Computed values

Within r2SCAN+rVV10, a Sb_Te center in rhombohedral Sr8(CN2)Te7 [R-3m, No. 166] is found to have a FWHM of the defect emission band at room temperature of 0.35 eV and a Huang–Rhys parameter S of the defect center of 24.1.